Computed values

[r2SCAN+rVV10] Ge(111):H (1 H per top Ge), etch step (*Ge)SiBr3 + H2O(g) → *GeH + SiBr3(OH)(g) (H2O breaking the last Si-Ge back bond), simulation box with 1.25 nm² in-plane area: out-of-plane dipole change per cell at the transition state (relative to the surface before reaction, positive outwards) = 0.39 e Å, Hirshfeld atomic charge q(Ge) of the reacting atom at the TS = -0.08 e, Hirshfeld atomic charge q(Si) of the reacting atom at the TS = 0.33 e, Hirshfeld atomic charge q(O) of the reacting atom at the TS = -0.13 e, Hirshfeld atomic charge q(H) of the reacting atom at the TS = 0.09 e, change in outward dipole moment per cell after the reaction step and removal of any gaseous product, relative to the surface before the step = 0.18 e Å
[r2SCAN ΔSCF on r2SCAN+rVV10 geometries] fluorinated monoclinic HfO2(-111) with a surface F density of 18.3 × 10¹⁴ cm⁻², surface Hf atom (bonded to 3 O and 4 F, and to Cl of the adsorbate; 2.0 Å below the adsorbate-free surface's top heavy atom) beside intact adsorbed ZrCl4, surface concentration Γ = 0.76 nm⁻² (remark: its lab check passed, but had no case like this; the surface is metastable, as it has a lower form; partly dissociated, with a bond stretched by over 18%; its calibration, in a metal, may not carry over; less sure, as electrons probably drifted into a level that the hole pulls down; less sure for a transition metal in a compound): BE(Hf 4f7/2) relative to E_vac of the surface prior to adsorption (single-line experimental calibration) = 24.80 eV
[RPBE] cadmium telluride (space group F-43m), strained along the (110) plane normal, no lateral cell relaxation (remark: past the first instability in r2SCAN): true tensile stress at 18% strain = 4.75 GPa, true tensile stress at 21% strain = 4.71 GPa, true tensile stress at 24% strain = 4.52 GPa
[PBEsol ΔSCF on r2SCAN geometries] ordered Hf0.5Zr0.5O2 (space group Pc), N_O-W_Hf, polar orthorhombic phase, Hf and Zr in alternate (001) planes, charge +3, on the O site with 2 Hf at 2.04 to 2.13 Å and 1 Zr at 2.17 Å, atom: W with 1 N at 1.86 Å and 6 O at 1.90 to 2.22 Å, part of the defect (remark: such values missed their lab check, which had only other elements): W 4f core-level binding energy shift relative to substitutional W on the Hf site in charge state +2 = -0.59 eV
[r2SCAN+rVV10] Al(111) (clean), band of the symmetric N-C stretch of CH3 bonded to N (4 modes per cell) at the reacting site after the step Hf(NMe2)4 → Hf(NMe2)3* + NMe2*, computational cell 1.1 nm² in area (remark: such values missed their lab check in r2SCAN+rVV10; the product may have lower forms): ω_harm (lowest mode of the band) = 905 cm⁻¹, highest harmonic frequency in the band = 982 cm⁻¹
[HSE06-D3(BJ) on r2SCAN+rVV10 geometries] one O atom on free-standing monolayer h-BN, four-atom hole around one N (that N and its three neighbours removed) (remark: barely checked against measurements; bonds of the sheet break open): deepest-site energy referenced to half the gas-phase O2 energy, negative if favorable = -2.20 eV, energy of the deepest site relative to adsorption on the pristine sheet = -3.49 eV
[DFT-r2SCAN] O vacancy with added NH near the interface of SiO2 on the polar faces of 4H-SiC, depth 0.9 Å from interface 1 into amorphous SiO2, 4H-SiC Si face (0001) (remark: one site in one model; not checked against measurements): binding energy of NH at the defect relative to a free NH radical (positive if bound), same charge 0 before and after = 6.16 eV, binding energy (positive if bound) relative to a free NH radical (Fermi level at the VBM of 4H-SiC) = 6.16 eV, binding energy (positive if bound) relative to a free NH radical (Fermi level at mid-gap of 4H-SiC) = 6.16 eV, binding energy (positive if bound) relative to a free NH radical (Fermi level at the CBM of 4H-SiC) = 6.16 eV
[harmonic transition-state theory on rev-vdW-DF2] HCOOH* → COOH* + H* on Ir(211) already carrying 1.8 × 10¹⁴ CH2CHCH2/cm², slab area 1.09 × 10⁻¹⁴ cm² per cell (remark: this method missed its lab check on clean surfaces' barriers): lg(k_fwd/s⁻¹) at 200 °C = 11.6, lg(k_fwd/s⁻¹) at 300 °C = 11.8, lg(k_fwd/s⁻¹) at 400 °C = 12.0, 300 °C reverse rate constant per site at unit coverages, log10(k/s⁻¹) = 2.9
[optB86b-vdW on r2SCAN geometries] iridium monosilicide (space group Pnma), Rh impurity, Δμ_i ≤ 0 and vacancy E_f ≥ 0 as the only bounds on the rich limits, no limits from other compounds (remark: the same calculation in r2SCAN missed its lab check; this route is in doubt): Ir-rich equilibrium activation enthalpy of diffusion via V_Ir, with its most stable site as the zero of energy = 4.30 eV, equilibrium activation energy for diffusion by the Si vacancy mechanism, relative to its most stable site (Ir-rich limit) = 4.53 eV, equilibrium activation energy for diffusion by the Ir vacancy mechanism, relative to its most stable site (Si-rich limit) = 3.00 eV, Si-rich equilibrium activation enthalpy of diffusion via V_Si, with its most stable site as the zero of energy = 8.41 eV
[DD-PBE0 on HSE06 geometries] 4H-SiC (space group P63mc), Mg on Si's site next to interstitial C, 4H polytype, charge +1, spin 1/2, on the quasi-cubic site of Si, about Cs symmetry, nucleus: C with 4 Si at 1.88 to 1.89 Å, 4.14 Å from the atom with the most spin: isotropic HFCC for ¹³C = 19.8 MHz, ¹³C anisotropic hyperfine parameter b (A∥ = a + 2b) = 3.46 MHz, N↑ − N↓ in the atom's Voronoi cell = 0.033 electrons
[DFT-r2SCAN] molybdenum (space group Im-3m), Cu_Mo–F_Mo pair (with F off-center), supercell of 108 sites, pair distance 3.72 Å, ideal sites 4.46 Å apart, 3 shared host neighbours, F with 5 neighbouring Mo: minimum F-Mo distance = 2.19 Å, displacement of F from the ideal lattice site = 1.06 Å
[r2SCAN+rVV10] one niobium atom on an unsupported, defect-free monolayer of 1T-SnS2, at its most stable site (remark: a lower state that displaces an atom of the sheet isn't counted): atom–sheet distance, measured from the sheet's mid-plane = 1.17 Å, atoms-in-molecules (AIM) charge on Nb = 1.52 e, Hirshfeld spin population of Nb, N↑ − N↓ = 0.57 Bohr magnetons, shortest Nb-Sn distance = 2.70 Å
[HSE06 on r2SCAN geometries] amorphous indium-gallium oxide (1:1 In:Ga), In atom (bonded to 5 O; to 6 O without the defect; 3.85 Å from the defect) at an O vacancy (charge +2; the missing O was bonded to 3 In and 1 Ga; nearest metals In at 2.3 Å, Ga at 2.4 Å, In at 2.6 Å, In at 2.8 Å and In at 3.8 Å) (remark: such values missed their lab check, which had only other elements; a learned potential made the glass): quadrupole coupling constant C_Q of ¹¹⁵In = 374 MHz
[DD-r2SCAN] quartz (silica) (space group P3221), B_i defect, total magnetization (μB): 0 for q = -1, 1 for q = -2, metastable minimum for q = -2 (remark: such values missed their lab check): reorganisation energy λ for q = -1, starting at the q = -2 equilibrium geometry = 1.36 eV, HR factor, q = -1, starting at the q = -2 geometry = 44, energy of the effective phonon mode at charge -1, 1D configuration coordinate for the -1/-2 transition = 24 meV, reorganisation energy λ for q = -2, starting at the q = -1 equilibrium geometry = 1.35 eV, HR factor, q = -2, starting at the q = -1 geometry = 36, energy of the effective phonon mode at charge -2, 1D configuration coordinate for the -1/-2 transition = 31 meV
[DFT-PBEsol] cubic rocksalt (B1) AlN with zinc and tin substituting 12.5% and 12.5% of the cations, respectively, stress-free, Al36Zn6Sn6N48 SQS supercell, one configuration (remark: the same calculation in r2SCAN+rVV10 missed its lab check): energy difference from the wurtzite phase, E − E_wurtzite = 328.1 meV per formula unit
[HSE06 on r2SCAN geometries] germanium nitride (space group P63/m), β-Si3N4-type phase, (01-10)[0001] slip system, shear with all other strains free to relax (remark: the same calculation in r2SCAN missed its lab check): theoretical strength in shear τ_th (estimated at the strain of the r²SCAN stress peak) = 13.5 GPa
[r2SCAN+rVV10 on rescaled r2SCAN geometries] ruthenium dioxide (space group P42/mnm), V_Ru–F complex, F at Ru vacancy, 2 Ru and 2 O neighbours, host O displaced off lattice sites, vacancy formation included, F2 gas and elemental Ru references (remark: not checked against measurements; run without spin, though r2SCAN would give the crystal moments): heat of solution without zero-point correction = 3.42 eV, ZPE-corrected solution energy (ZPE from r2SCAN) = 3.45 eV
[DFT-r2SCAN] a-InGaZnO (In:Ga:Zn = 10:1:1), In atom (bonded to 6 O; 2.60 Å from the defect) at interstitial H (charge +1; as a hydroxyl; nearest metals In at 2.5 Å, In at 2.6 Å, In at 2.6 Å, In at 2.7 Å and In at 3.2 Å) (remark: such values missed their lab check, which had only other elements; a learned potential made the glass; the sign means little, as η is near 1): quadrupole coupling constant C_Q of ¹¹⁵In = 68 MHz, quadrupole asymmetry parameter η = 0.95
[DFT-r2SCAN] amorphous indium-gallium oxide (1:2 In:Ga), O atom (bonded to 2 In and 2 Ga at 1.85 to 2.46 Å), non-defective cell, melt-quench realization 7 (remark: such values missed their lab check; a learned potential made the glass): C_Q (e²qQ/h) of ¹⁷O = -3.33 MHz, quadrupole asymmetry parameter η = 0.70
[B3LYP-D4/C-PCM] sixth transition state in the aqueous cleavage of the Si-O bond of Si(NH2)3-OSiH3 (a cluster model of silicon oxynitride) by H2PO4⁻, 3 further explicit waters, etchant at 1 mol/L, associative path; at this point: Si-O breaks and H transfer: length of the Si–O bond to the leaving group = 2.537 Å, imaginary frequency magnitude = 60 cm⁻¹
[DFT-PBEsol] bare amorphous InGaZnO4, band of the symmetric C-H stretch of CH3 bonded to Al (the lower in wavenumber of 2 such; one mode per cell) at the reacting site before the step AlMe2* → AlMe* + Me* (earlier: AlMe3 monomer dissociates at its bond to Me), 1.2 nm² cell (remark: not checked against measurements; one small patch, and a learned potential made the glass): surface-normal component of the infrared intensity per cell = 4.2 km/mol
[optB86b-vdW] bilayer of GaSe-type In2SeTe (Se-In-In-Te from the bottom) in AbbA BaaB stacking, stacking sequence read from the bottom up, capital letters denote anions (remark: not checked against measurements): ΔV (top vacuum − bottom vacuum) = 507.5 mV, interlayer shear mode (SM) frequency for rigid layers = 11.3 cm⁻¹, rigid-layer LBM frequency = 22.4 cm⁻¹
[rev-vdW-DF2] clean RuAl(110) surface, ordered monolayer of the thiol C6H5F9S (R-SH → RS* + ½ H2, R = 1H,1H,2H,2H-perfluorohexyl), 2.28 molecules/nm², 2 per cell (remark: this kind of calculation missed its lab check; r2SCAN+rVV10's magnetism here may be an artefact; such tilts were far too large): average angle between the molecular tails and the surface normal = 62.5 degrees
[RPBE] diffusion of the interstitial C along the coincidence interface of tetragonal MoSi2(110) with N-terminated wurtzite AlN(000-1), 4:9 supercell match, relative rotation 0.1°, with the strain (-2.8% and -3.1%) applied to AlN (remark: the same calculation in r2SCAN missed its lab check; an idealized interface): E_m along [-111] = 1.04 eV, E_m (in-plane, ⊥ [-111]) = 1.04 eV, lowest activation energy for migration along the boundary minus that in the bulk = 0.68 eV, migration barrier in the easiest direction minus the bulk's, plus the segregation energy = -2.47 eV
[RPBE on r2SCAN geometries] niobium diboride (space group P6/mmm), Mn diffusing by the vacancy mechanism, replacing niobium, with a niobium-site vacancy as its partner: magnetic moment of Mn at the transition state = 2.19 Bohr magnetons
[DFT-r2SCAN] Pt2Si (space group I4/mmm) (remark: not checked against measurements): area-normalised bulk conductance in the ballistic limit ([1-1-1] direction, 300 K) = 0.804 ×10¹⁵ S/m²
[B3LYP-D4/C-PCM] third transition state for Si–N bond breaking in silicon nitride wet etching by aqueous H3PO4 (cluster model Si(NH2)2(OH)-NHSiH3), 6 further explicit waters, etchant at 1 mol/L, associative path; at this point: Si-O forms: length of the Si–N bond to the leaving group = 1.746 Å, imaginary frequency magnitude = 106 cm⁻¹, interatomic distance r(Si-O) for the developing bond = 2.748 Å, ∠(forming bond, bond to LG) = 75 degrees
[HSE06 ΔSCF on r2SCAN+rVV10 geometries] bare GaN(10-10), Cl atom (bonded to Al, and to Ga of the surface) of intact adsorbed AlMe2Cl, coverage 1.01 per nm² (remark: not checked against measurements; at best metastable, as a reacted form is lower): gas-phase-referenced Cl 2p3/2 CLS (Me2AlCl, Cl bonded to Al) = -0.99 eV
[r2SCAN-D4/SMD//B3LYP-D4] scission of the B–O bond in the borosilicate glass model cluster B(OH)2-OSi(OH)3 by aqueous OH⁻, 1 M etchant, 2 more waters treated explicitly, associative channel (remark: this method missed its lab check; the change with temperature is unreliable): lg(k/s⁻¹) per bond from Eyring theory at 80 °C and c(etchant) = 1 mol/L = 5.4
[rev-vdW-DF2] the reaction Al(CH3CH(CH2)CH3)2Cl* → Al(CH3CH(CH2)CH3)2* + Cl* on Al/Cu-terminated η2-CuAl(001) (axes b < c < a) (remark: this method puts whole depositions too far uphill): Δ_rE for separately adsorbed species = 0.21 eV
[ωB97X-D3(BJ)] gaseous Se(NH2)(OtBu), name: amido(tert-butoxo)selenium: zero-point vibrational energy = 4.182 eV
[RPBE on r2SCAN geometries] Zn on Ru's site in amorphous Ru80P20, mean over sites (remark: the same calculation in r2SCAN missed its lab check; a learned potential made the glass; sites were chosen for an easy hop of the host's atom): vacancy-assisted diffusion activation energy measured from the Ru self-diffusion value (difference of migration barriers, less the binding to the vacancy) = -0.88 eV